Relaxed structures from a DFT study of these cases:
- an O vacancy with 2 N in place of 2 O beside it near the interface of orthorhombic Hf0.5Zr0.5O2(100) on amorphous Al2O3
- an O vacancy near the interface of orthorhombic Hf0.5Zr0.5O2(100) on amorphous Al2O3

They can include metastable forms and reference structures, such as a clean host or a free molecule. Learned potentials proposed many of the starting structures, and made any amorphous part.

A periodic cell (Al54Hf25N2O178Zr25, charge +2), relaxed in r2SCAN:
284
Lattice="11.3069 0 0 0.0483 11.343 0 0 0 24.4208" pbc="T T T"
O 6.192 1.595 0.093
O 7.103 3.976 0.066
O 3.622 8.18 0.112
O 7.528 8.686 0.102
O 4.486 10.769 0.092
O 1.394 3.404 0.172
O 4.681 4.486 0.211
O 8.647 6.122 0.172
O 10.076 10.085 0.376
O 8.932 2.165 0.461
O 11.128 6.452 0.49
O 1.801 10.983 0.526
Zr 6.413 11.102 0.947
Zr 1.906 1.639 1.142
Zr 4.142 6.393 1.058
Zr 8.86 4.244 1.161
Zr 11.091 8.351 1.242
Hf 1.079 5.055 1.427
Hf 9.863 0.619 1.54
Hf 5.53 3.039 1.458
Hf 7.538 7.224 1.506
Hf 3.247 9.736 1.459
O 3.782 1.82 1.804
O 8.165 10.942 1.962
O 10.65 4.033 2.064
O 1.542 8.603 2.064
O 5.916 6.176 2.226
O 9.433 7.92 2.407
O 0.401 1.136 2.497
O 2.793 5.638 2.527
O 5.08 10.216 2.474
O 7.3 3.412 2.563
O 6.06 1.216 2.695
O 3.854 8.002 2.733
O 1.625 3.394 2.784
O 8.36 5.674 2.787
O 10.573 10.263 2.846
O 0.363 6.41 3.08
O 7.084 8.543 3.1
O 2.635 10.947 3.118
O 9.38 1.77 3.198
O 4.868 3.939 3.215
Zr 4.34 0.648 3.72
Zr 8.792 9.667 3.702
Zr 11.139 2.89 3.783
Zr 2.103 7.434 3.787
Zr 6.578 5.133 3.863
Hf 7.548 1.85 4.068
Hf 3.064 4.087 4.111
Hf 9.873 6.376 4.066
Hf 5.314 8.665 4.086
Hf 0.797 10.901 4.093
O 3.163 2.026 4.628
O 0.934 8.865 4.642
O 7.705 11.124 4.619
O 9.991 4.344 4.653
O 5.432 6.624 4.697
O 0.135 1.279 5.132
O 2.401 5.829 5.128
O 9.203 8.1 5.075
O 4.672 10.399 5.128
O 6.925 3.537 5.186
O 5.788 1.313 5.362
O 1.294 3.556 5.404
O 8.079 5.839 5.374
O 3.54 8.137 5.391
O 10.351 10.377 5.429
O 8.838 2.029 5.819
O 4.334 4.301 5.839
O 11.124 6.574 5.802
O 6.612 8.864 5.798
O 2.074 11.084 5.84
Zr 1.933 1.79 6.406
Zr 8.741 4.09 6.4
Zr 4.212 6.377 6.406
Zr 10.993 8.639 6.394
Zr 6.494 10.914 6.379
Hf 9.97 0.619 6.723
Hf 5.479 2.882 6.729
Hf 0.967 5.155 6.71
Hf 7.751 7.432 6.691
Hf 3.248 9.711 6.747
O 3.774 1.715 7.299
O 10.575 4.015 7.304
O 6.062 6.277 7.258
O 1.523 8.603 7.307
O 8.302 10.825 7.301
O 0.44 1.112 7.745
O 2.728 5.666 7.719
O 9.504 7.951 7.728
O 7.242 3.423 7.76
O 5.041 10.212 7.815
O 6.136 1.167 8.024
O 1.607 3.394 8.043
O 8.437 5.672 7.977
O 3.897 7.969 8.029
O 10.621 10.208 8.055
O 9.385 1.799 8.467
O 4.887 3.998 8.489
O 0.389 6.301 8.453
O 7.141 8.518 8.452
O 2.67 10.808 8.527
Zr 4.38 0.598 9.04
Zr 11.095 2.879 9.035
Zr 6.604 5.179 8.997
Zr 2.101 7.418 9.018
Zr 8.803 9.727 9.077
Hf 3.083 4.032 9.343
Hf 9.887 6.385 9.298
Hf 0.8 10.792 9.319
Hf 7.58 1.909 9.38
Hf 5.369 8.608 9.407
O 3.196 1.995 9.934
O 5.391 6.573 9.886
O 7.73 11.24 9.949
O 10.086 4.389 10.009
O 0.898 8.803 9.951
O 2.462 5.755 10.248
O 0.153 1.192 10.32
O 9.304 8.101 10.334
O 6.995 3.627 10.355
O 8.084 5.894 10.518
O 4.729 10.347 10.541
O 5.736 1.384 10.705
O 1.296 3.5 10.707
O 3.502 8.083 10.7
O 10.298 10.424 10.7
O 6.869 8.979 10.995
O 8.89 2.104 11.13
O 4.356 4.266 11.246
O 11.064 6.624 11.216
O 2.074 10.929 11.22
Zr 1.882 1.588 11.509
Zr 4.062 6.279 11.638
Zr 8.598 4.19 11.66
Zr 10.944 8.713 11.704
Zr 6.552 10.927 11.68
Hf 7.894 7.417 11.84
Hf 0.752 5.054 11.886
Hf 10.023 0.742 12.074
Hf 3.359 9.584 12.103
Hf 5.311 2.737 12.236
O 5.928 7.021 12.382
O 10.41 4.158 12.688
O 2.279 6 12.713
O 8.426 10.936 12.693
O 3.394 1.988 12.77
O 1.404 8.63 12.838
O 0.408 1.672 12.925
O 7.09 3.352 12.978
O 8.173 5.734 13.106
O 6.003 0.896 13.221
N 9.32 8.211 13.166
O 5.263 9.725 13.196
O 10.914 10.41 13.329
O 3.704 7.733 13.477
O 9.458 1.99 13.891
O 1.341 3.924 13.887
Al 5.421 7.769 13.872
O 2.876 10.479 13.901
Al 10.972 3.003 13.959
Al 9.227 9.9 13.997
O 4.39 3.825 14.114
Al 2.005 7.185 14.08
Al 2.857 2.94 14.172
Al 1.191 9.945 14.249
Al 7.946 2.713 14.359
O 0.237 6.433 14.517
Al 10.049 7.419 14.735
Al 6.486 0.247 14.794
Al 7.624 5.688 14.784
O 5.853 6.102 14.778
Al 4.224 9.999 14.996
Al 4.412 5.16 15.219
O 7.902 10.447 15.178
O 2.718 5.826 15.34
O 1.622 8.46 15.33
O 8.095 4.114 15.434
Al 0.936 5 15.422
O 7.089 1.72 15.461
N 5.516 8.624 15.458
O 10.165 9.075 15.504
O 2.327 2.199 15.578
O 10.803 3.875 15.602
O 8.797 6.655 15.732
O 0.844 11.011 15.689
O 5.144 11.305 15.808
Al 1.668 0.982 16.533
O 3.324 9.898 16.54
Al 9.379 3.945 16.688
Al 11.133 9.976 16.678
Al 8.322 10.252 16.918
O 4.433 4.869 16.96
Al 2.271 8.619 16.982
Al 6.221 8.157 17.119
Al 7.35 1.927 17.167
O 1.179 5.213 17.246
O 9.095 2.292 17.302
O 7.933 8.625 17.428
Al 2.925 5.628 17.535
O 6.666 6.433 17.452
O 9.884 10.899 17.466
Al 4.396 10.991 17.512
O 7.343 0.222 17.701
Al 8.594 6.869 17.697
O 2.816 0.617 17.836
O 0.491 1.415 17.789
O 6.474 3.203 17.816
O 3.141 7.351 17.788
Al 5.943 4.827 17.906
O 0.821 9.177 17.888
O 9.037 5.071 17.994
O 5.367 9.407 17.993
Al 10.132 1.185 18.255
O 10.369 7.156 18.258
Al 0.228 5.842 18.607
O 5.115 0.352 18.971
Al 1.676 1.08 19.186
O 3.139 5.329 19.337
Al 0.082 8.325 19.333
Al 6.93 0.088 19.429
O 1.25 6.976 19.503
O 5.882 4.902 19.669
O 8.014 6.787 19.725
Al 5.026 9.185 19.674
O 10.21 2.124 19.795
O 1.704 2.833 19.77
O 10.873 4.738 19.806
Al 3.09 7.221 19.802
O 5.024 7.446 19.889
O 3.251 9.175 19.875
O 8.808 0.172 19.983
Al 9.068 5.128 19.966
O 0.554 11.188 19.994
O 9.856 8.895 20.146
O 6.838 1.62 20.337
O 8.131 3.7 20.325
Al 3.076 3.866 20.277
Al 6.339 6.419 20.342
Al 4.482 1.07 20.438
O 4.473 2.824 20.356
Al 0.107 3.197 20.426
O 6.43 10.036 20.365
O 2.806 0.522 20.491
Al 6.286 3.357 20.502
Al 8.615 1.963 20.636
Al 10.267 10.591 20.659
Al 2.076 10.234 20.754
O 0.85 8.926 20.983
Al 8.921 7.703 21.151
O 9.331 5.982 21.582
O 3.055 7.163 21.818
O 5.021 0.305 21.971
O 2.531 4.295 21.958
O 7.749 8.713 22.035
O 0.228 2.761 22.134
O 6.445 6.24 22.082
Al 6.336 10.313 22.114
O 6.262 3.502 22.302
O 8.753 2.052 22.397
O 0.468 6.351 22.446
Al 0.275 8.117 22.42
O 2.786 10.104 22.43
O 10.306 10.57 22.41
O 5.303 8.897 22.541
Al 2.134 5.899 22.65
Al 3.6 8.56 22.806
Al 1.802 2.979 22.928
O 9.87 7.987 22.896
Al 3.655 0.148 23.105
Al 6.595 7.781 23.105
Al 10.067 5.991 23.302
O 2.734 1.597 23.397
Al 7.335 2.478 23.437
Al 10.193 2.467 23.412
Al 6.052 4.973 23.405
Al 8.851 9.587 23.406
O 7.447 10.881 23.393
O 10.028 4.216 23.782
O 0.814 8.936 23.843
Al 0.254 10.687 23.819
O 11.137 1.105 24.243
O 5.928 6.682 24.331
O 2.401 5.841 24.386

A periodic cell (Al54Hf25N2O178Zr25, charge +2), relaxed in r2SCAN:
284
Lattice="11.3069 0 0 0.0483 11.343 0 0 0 24.4208" pbc="T T T"
O 6.212 1.564 0.099
O 7.117 3.951 0.06
O 3.638 8.172 0.107
O 7.508 8.7 0.114
O 4.496 10.756 0.086
O 1.426 3.387 0.181
O 4.696 4.461 0.213
O 8.642 6.116 0.178
O 8.937 2.156 0.449
O 10.081 10.084 0.377
O 11.146 6.446 0.518
O 1.808 10.977 0.532
Zr 6.432 11.058 0.907
Zr 4.15 6.37 1.032
Zr 1.917 1.621 1.146
Zr 8.866 4.255 1.149
Zr 11.099 8.322 1.216
Hf 5.545 3.025 1.449
Hf 1.089 5.055 1.405
Hf 9.869 0.619 1.54
Hf 7.545 7.221 1.494
Hf 3.25 9.725 1.451
O 3.792 1.813 1.816
O 8.167 10.944 1.963
O 10.655 4.033 2.066
O 1.538 8.607 2.068
O 5.915 6.195 2.23
O 9.438 7.931 2.413
O 0.405 1.146 2.504
O 2.794 5.647 2.521
O 5.082 10.216 2.473
O 7.303 3.42 2.564
O 6.069 1.214 2.704
O 3.852 8.009 2.743
O 1.629 3.401 2.794
O 8.361 5.678 2.799
O 10.569 10.285 2.861
O 0.367 6.412 3.104
O 7.086 8.546 3.113
O 2.636 10.955 3.116
O 9.38 1.776 3.2
O 4.871 3.946 3.209
Zr 4.343 0.659 3.703
Zr 8.786 9.679 3.693
Zr 11.134 2.911 3.773
Zr 2.1 7.444 3.778
Zr 6.575 5.146 3.85
Hf 7.545 1.862 4.058
Hf 3.066 4.105 4.1
Hf 9.87 6.401 4.058
Hf 5.312 8.68 4.078
Hf 0.798 10.918 4.089
O 3.165 2.042 4.636
O 7.702 11.137 4.631
O 9.985 4.367 4.658
O 5.436 6.64 4.711
O 0.944 8.883 4.663
O 0.139 1.3 5.14
O 2.403 5.845 5.133
O 9.204 8.123 5.088
O 4.674 10.416 5.135
O 6.926 3.555 5.19
O 5.782 1.335 5.365
O 1.29 3.581 5.411
O 8.067 5.868 5.389
O 3.534 8.156 5.403
O 10.355 10.398 5.439
O 8.842 2.057 5.817
O 4.335 4.324 5.842
O 11.12 6.599 5.816
O 6.601 8.884 5.822
O 2.077 11.108 5.846
Zr 1.944 1.817 6.393
Zr 8.732 4.118 6.387
Zr 4.217 6.398 6.397
Zr 10.997 8.659 6.387
Zr 6.481 10.938 6.375
Hf 9.973 0.654 6.702
Hf 5.481 2.906 6.726
Hf 0.96 5.181 6.704
Hf 7.736 7.458 6.703
Hf 3.246 9.733 6.749
O 3.769 1.764 7.313
O 10.563 4.061 7.302
O 6.052 6.32 7.297
O 8.312 10.858 7.293
O 1.518 8.627 7.357
O 2.715 5.704 7.729
O 9.49 7.985 7.745
O 0.438 1.149 7.761
O 7.243 3.443 7.772
O 5.023 10.243 7.832
O 6.126 1.184 8.018
O 8.42 5.701 7.994
O 3.915 7.978 8.037
O 1.595 3.437 8.051
O 10.66 10.206 8.053
O 9.381 1.812 8.465
O 4.886 4.058 8.485
O 0.369 6.365 8.478
O 7.14 8.571 8.504
O 2.652 10.864 8.513
Zr 4.353 0.632 9.047
Zr 11.078 2.936 9.027
Zr 6.603 5.204 9.014
Zr 2.122 7.427 9.003
Zr 8.829 9.767 9.021
Hf 3.08 4.081 9.336
Hf 9.852 6.412 9.31
Hf 0.782 10.946 9.313
Hf 7.567 1.934 9.363
Hf 5.357 8.659 9.44
O 3.2 2.069 9.945
O 7.688 11.226 9.94
O 10.045 4.413 9.996
O 5.5 6.624 10.001
O 1.188 8.954 10.204
O 0.098 1.314 10.348
O 2.458 5.788 10.272
O 6.974 3.642 10.374
O 9.208 8.14 10.355
O 8.081 5.904 10.563
O 3.573 8.032 10.621
O 4.642 10.374 10.585
O 10.291 10.461 10.643
O 5.732 1.421 10.66
O 1.285 3.589 10.723
O 8.837 2.103 11.123
O 1.98 11.166 11.102
O 4.376 4.322 11.23
O 11.051 6.69 11.187
O 6.702 8.975 11.18
Zr 1.89 1.76 11.564
Zr 6.54 10.982 11.637
Zr 8.617 4.18 11.668
Zr 4.116 6.296 11.684
Zr 10.758 8.741 11.704
Hf 2.771 9.475 11.764
Hf 0.783 5.156 11.909
Hf 7.788 7.381 11.914
Hf 10.021 0.791 12.083
Hf 5.349 2.771 12.192
O 10.451 4.185 12.661
O 2.317 6.113 12.718
O 5.875 7.025 12.667
O 8.382 10.97 12.694
O 3.433 2.143 12.803
O 1.194 8.632 12.857
O 0.422 1.686 12.953
O 7.1 3.35 13.001
O 8.219 5.706 13.118
O 5.923 0.911 13.166
N 9.255 8.222 13.179
O 3.598 8.056 13.328
O 10.828 10.464 13.304
O 2.691 10.621 13.617
O 9.491 2.015 13.826
Al 11.01 3.039 13.947
O 1.371 3.996 13.864
Al 5.254 8.13 13.884
O 5.469 9.88 13.931
Al 9.163 9.923 14.009
O 4.368 4.108 14.123
Al 1.988 7.263 14.092
Al 2.927 3.102 14.219
Al 1.081 10.014 14.229
Al 7.959 2.638 14.348
O 0.237 6.449 14.47
Al 6.401 0.091 14.731
Al 10.081 7.454 14.74
Al 7.856 5.59 14.828
Al 3.977 10.524 14.795
O 6.133 5.91 15.092
O 7.87 10.354 15.206
Al 4.416 5.41 15.308
O 2.672 5.961 15.333
O 1.553 8.541 15.297
O 7.161 1.554 15.382
Al 0.949 5.052 15.427
O 2.348 2.217 15.537
O 8.217 3.998 15.453
N 5.494 7.253 15.481
O 10.194 9.103 15.464
O 10.877 3.835 15.603
O 0.823 11.066 15.675
O 4.963 0.238 15.795
O 8.933 6.6 15.765
O 3.412 9.844 16.308
Al 1.619 1.056 16.526
Al 9.48 3.824 16.735
Al 11.151 9.977 16.679
Al 2.314 8.637 16.913
Al 8.289 10.136 16.93
O 4.381 4.899 17.004
Al 7.355 1.829 17.091
Al 6.2 7.851 17.14
O 9.094 2.192 17.334
O 1.175 5.214 17.255
O 7.892 8.486 17.389
Al 4.385 10.973 17.405
O 9.858 10.808 17.484
Al 2.895 5.651 17.62
O 6.807 6.227 17.6
O 7.307 0.136 17.678
O 6.433 3.085 17.728
Al 8.659 6.786 17.741
O 2.777 0.545 17.782
O 0.45 1.403 17.8
O 3.128 7.377 17.789
O 5.378 9.298 17.751
Al 5.916 4.697 17.91
O 0.884 9.198 17.863
O 9.273 5.015 18.009
O 10.395 7.205 18.236
Al 10.099 1.081 18.346
Al 0.169 5.823 18.608
O 5.07 0.125 18.985
Al 1.668 1.055 19.166
Al 0.121 8.323 19.312
Al 6.972 0.044 19.408
O 3.153 5.338 19.385
O 1.249 6.956 19.485
Al 5.072 9.229 19.497
O 1.729 2.817 19.748
O 5.853 4.827 19.678
O 8.085 6.718 19.75
O 10.237 2.145 19.818
Al 3.1 7.245 19.795
O 5.097 7.467 19.768
O 3.3 9.178 19.831
O 8.88 0.183 19.9
O 10.921 4.759 19.911
O 0.548 11.168 19.962
Al 9.108 5.088 20.07
O 9.885 8.866 20.17
O 6.85 1.569 20.298
O 4.482 2.752 20.322
O 8.118 3.679 20.313
Al 3.107 3.841 20.276
Al 6.354 6.376 20.283
O 6.519 9.952 20.297
Al 4.483 0.999 20.405
Al 0.151 3.192 20.446
O 2.797 0.506 20.469
Al 6.286 3.309 20.527
Al 8.634 1.973 20.624
Al 2.115 10.212 20.734
Al 10.297 10.559 20.663
O 0.887 8.923 20.974
Al 8.952 7.663 21.175
O 9.322 5.958 21.66
O 3.088 7.16 21.792
O 5.046 0.238 21.923
O 2.57 4.273 21.957
O 6.411 6.208 22.041
O 7.77 8.674 22.045
Al 6.373 10.243 22.057
O 0.27 2.741 22.151
O 6.261 3.444 22.314
O 8.776 2.04 22.386
O 0.499 6.354 22.446
Al 0.305 8.11 22.415
O 2.817 10.089 22.412
O 10.314 10.572 22.408
O 5.328 8.869 22.536
Al 2.158 5.891 22.626
Al 3.628 8.547 22.795
Al 1.845 2.967 22.939
O 9.901 7.991 22.923
Al 3.693 0.128 23.084
Al 6.598 7.736 23.083
Al 10.099 5.991 23.331
O 7.459 10.864 23.348
O 2.775 1.577 23.395
Al 7.364 2.446 23.448
Al 10.217 2.46 23.409
Al 6.06 4.939 23.387
Al 8.862 9.575 23.407
O 10.065 4.208 23.801
O 0.836 8.943 23.837
Al 0.26 10.681 23.821
O 11.152 1.099 24.253
O 5.942 6.649 24.316
O 2.427 5.825 24.364

A periodic cell (Al54Hf25N2O178Zr25, charge +2), relaxed in r2SCAN:
284
Lattice="11.3069 0 0 0.0483 11.343 0 0 0 24.4208" pbc="T T T"
O 7.097 3.924 0.038
O 6.189 1.548 0.083
O 3.631 8.152 0.111
O 7.514 8.653 0.097
O 4.481 10.748 0.074
O 1.402 3.36 0.172
O 4.678 4.437 0.214
O 8.617 6.088 0.16
O 10.074 10.049 0.378
O 8.952 2.144 0.485
O 11.125 6.412 0.513
O 1.79 10.95 0.536
Zr 6.42 11.039 0.886
Zr 4.134 6.35 1.036
Zr 1.903 1.593 1.135
Zr 8.852 4.23 1.137
Zr 11.092 8.285 1.212
Hf 1.073 5.03 1.403
Hf 3.24 9.707 1.442
Hf 9.859 0.587 1.539
Hf 5.528 3.002 1.45
Hf 7.54 7.194 1.49
O 3.776 1.792 1.812
O 8.15 10.915 1.96
O 10.637 4.015 2.064
O 1.53 8.58 2.066
O 5.906 6.171 2.224
O 9.425 7.904 2.414
O 0.395 1.122 2.502
O 2.779 5.624 2.526
O 5.071 10.193 2.463
O 7.288 3.4 2.555
O 6.056 1.195 2.699
O 3.84 7.986 2.746
O 1.614 3.38 2.791
O 8.35 5.655 2.8
O 10.553 10.261 2.868
O 0.354 6.391 3.104
O 7.074 8.52 3.108
O 2.625 10.929 3.116
O 9.37 1.746 3.209
O 4.857 3.926 3.211
Zr 4.329 0.636 3.697
Zr 8.77 9.652 3.686
Zr 11.119 2.885 3.766
Zr 6.562 5.127 3.849
Zr 2.086 7.424 3.779
Hf 7.534 1.841 4.051
Hf 3.049 4.084 4.098
Hf 9.858 6.376 4.059
Hf 5.301 8.654 4.074
Hf 0.785 10.893 4.087
O 3.151 2.021 4.632
O 7.699 11.115 4.633
O 9.972 4.34 4.656
O 5.42 6.613 4.709
O 0.93 8.86 4.658
O 0.125 1.277 5.137
O 2.39 5.825 5.142
O 9.191 8.099 5.091
O 4.663 10.391 5.127
O 6.914 3.533 5.183
O 5.772 1.311 5.362
O 1.276 3.563 5.412
O 8.065 5.841 5.405
O 3.535 8.128 5.415
O 10.347 10.375 5.45
O 8.824 2.035 5.827
O 4.32 4.307 5.842
O 11.103 6.575 5.822
O 6.597 8.86 5.818
O 2.064 11.088 5.846
Zr 1.913 1.796 6.386
Zr 8.732 4.088 6.386
Zr 4.206 6.37 6.408
Zr 10.977 8.636 6.395
Zr 6.486 10.912 6.366
Hf 9.959 0.622 6.715
Hf 5.472 2.89 6.709
Hf 0.954 5.165 6.708
Hf 7.737 7.438 6.709
Hf 3.232 9.71 6.736
O 3.753 1.752 7.299
O 10.552 4.043 7.306
O 6.047 6.292 7.284
O 1.511 8.591 7.317
O 8.29 10.839 7.324
O 0.423 1.129 7.757
O 7.227 3.44 7.764
O 2.707 5.682 7.752
O 9.488 7.964 7.761
O 5.015 10.229 7.819
O 6.12 1.176 8.013
O 8.405 5.703 8.048
O 1.568 3.416 8.055
O 3.875 7.985 8.082
O 10.617 10.22 8.076
O 9.37 1.809 8.468
O 4.87 4.025 8.486
O 0.361 6.315 8.49
O 7.129 8.562 8.488
O 2.647 10.835 8.515
Zr 4.337 0.646 9.01
Zr 11.051 2.92 9.036
Zr 6.605 5.166 9.01
Zr 2.06 7.456 9.037
Zr 8.81 9.735 9.076
Hf 3.045 4.069 9.318
Hf 0.787 10.878 9.313
Hf 7.558 1.922 9.355
Hf 9.869 6.382 9.352
Hf 5.344 8.674 9.4
O 3.138 2.036 9.924
O 5.456 6.626 9.895
O 9.963 4.37 9.972
O 0.917 8.876 9.968
O 7.727 11.253 9.984
O 0.117 1.261 10.345
O 2.451 5.798 10.305
O 6.988 3.624 10.373
O 9.274 8.103 10.384
O 4.714 10.406 10.53
O 5.709 1.416 10.652
O 8.068 5.882 10.713
O 10.266 10.462 10.731
O 1.281 3.605 10.774
O 3.546 8.13 10.782
O 8.851 2.099 11.129
O 6.835 9.013 11.079
O 4.356 4.283 11.163
O 11.148 6.668 11.236
O 2.054 11.036 11.168
Zr 1.834 1.704 11.528
Zr 4.197 6.264 11.546
Zr 8.644 4.121 11.727
Zr 10.961 8.755 11.709
Zr 6.513 10.982 11.656
Hf 7.846 7.467 11.921
Hf 0.968 5.235 11.999
Hf 9.975 0.753 12.117
Hf 3.277 9.716 12.059
Hf 5.32 2.778 12.168
O 5.83 7.105 12.486
O 10.498 4.318 12.608
O 3.399 2.067 12.744
O 2.574 6.233 12.809
O 1.457 8.691 12.83
O 8.371 10.988 12.867
O 0.339 1.696 12.957
O 7.023 3.492 12.989
N 9.386 8.221 13.148
O 5.969 1.007 13.16
O 5.166 9.897 13.229
O 10.873 10.412 13.335
O 8.314 5.888 13.453
O 9.363 2.25 13.746
O 1.401 3.966 13.833
O 2.689 10.705 13.815
Al 10.951 3.117 13.876
Al 5.462 7.962 13.981
Al 9.183 9.829 14.033
O 4.397 3.945 14.082
Al 2.915 3 14.169
O 0.273 6.327 14.246
Al 9.808 6.749 14.219
Al 2.018 7.343 14.161
O 3.702 8.229 14.164
Al 1.091 10.053 14.265
Al 7.818 2.766 14.376
Al 6.298 0.142 14.675
Al 3.955 10.02 14.844
O 5.715 6.308 14.865
O 7.38 9.968 15.111
Al 4.337 5.276 15.2
Al 7.479 5.868 15.183
N 6.685 8.61 15.174
O 7.237 1.457 15.371
Al 0.963 5.016 15.41
O 2.642 5.904 15.367
O 1.296 8.54 15.367
O 10.77 3.95 15.515
O 7.944 4.132 15.511
O 2.379 2.346 15.614
O 9.791 9.727 15.709
O 0.84 11.14 15.72
O 4.971 11.263 15.693
O 9.048 6.579 15.817
Al 1.72 1.093 16.525
O 3.292 9.753 16.458
Al 9.355 3.974 16.641
Al 11.168 10.134 16.776
O 4.438 4.884 16.923
Al 6.484 8.111 16.971
Al 2.176 8.559 16.971
Al 8.553 10.139 16.986
Al 7.406 1.796 17.094
O 9.137 2.283 17.204
O 6.851 6.285 17.155
O 1.179 5.144 17.255
Al 4.366 10.881 17.399
Al 2.926 5.58 17.572
O 8.094 8.553 17.594
O 7.45 0.101 17.658
O 6.446 3.063 17.651
Al 8.777 6.815 17.737
O 2.832 0.552 17.781
O 0.583 1.545 17.797
Al 5.993 4.709 17.79
O 3.058 7.304 17.776
O 5.404 9.229 17.76
O 9.999 10.946 17.81
O 0.798 9.173 17.922
O 9.091 5 18.029
Al 10.232 1.306 18.201
O 10.461 7.074 18.34
Al 0.285 5.748 18.683
O 5.139 0.148 18.876
Al 1.749 1.035 19.191
O 3.16 5.26 19.343
Al 0.135 8.265 19.377
Al 7.036 11.306 19.395
O 5.956 4.844 19.545
Al 5.051 9.111 19.482
O 1.286 6.901 19.568
O 8.02 6.716 19.688
O 10.174 2.017 19.816
O 1.716 2.76 19.828
O 10.887 4.632 19.845
Al 3.108 7.181 19.801
O 5.04 7.373 19.787
O 3.288 9.128 19.802
Al 9.073 5.038 19.999
O 0.621 11.181 20.023
O 8.692 0.056 20.205
O 6.763 1.551 20.233
O 9.903 8.843 20.169
O 4.492 2.768 20.282
O 8.124 3.602 20.312
Al 3.086 3.801 20.293
Al 6.343 6.358 20.3
O 6.434 9.891 20.276
O 2.914 0.462 20.439
Al 4.606 0.998 20.351
Al 0.099 3.087 20.454
Al 6.286 3.315 20.466
Al 10.288 10.567 20.645
Al 8.562 1.858 20.66
Al 2.138 10.196 20.729
O 0.91 8.894 20.984
Al 8.932 7.649 21.126
O 9.321 5.943 21.578
O 3.098 7.119 21.808
O 5.096 0.235 21.917
O 2.545 4.25 21.965
O 6.416 6.18 22.04
O 7.761 8.656 22.02
Al 6.389 10.205 22.037
O 0.222 2.689 22.159
O 6.223 3.454 22.268
O 8.723 2.015 22.414
O 0.481 6.333 22.439
Al 0.286 8.098 22.414
O 2.836 10.068 22.404
O 10.35 10.517 22.405
O 5.331 8.843 22.544
Al 2.14 5.87 22.636
Al 3.631 8.521 22.796
Al 1.81 2.931 22.928
O 9.881 7.948 22.917
Al 3.716 0.121 23.041
Al 6.602 7.714 23.087
Al 10.073 5.969 23.295
O 2.755 1.546 23.376
Al 7.29 2.446 23.405
Al 10.176 2.428 23.429
Al 6.033 4.926 23.387
Al 8.869 9.546 23.394
O 7.455 10.823 23.359
O 10.034 4.188 23.776
O 0.834 8.906 23.844
Al 0.258 10.649 23.821
O 11.133 1.066 24.254
O 5.917 6.624 24.305
O 2.409 5.806 24.373
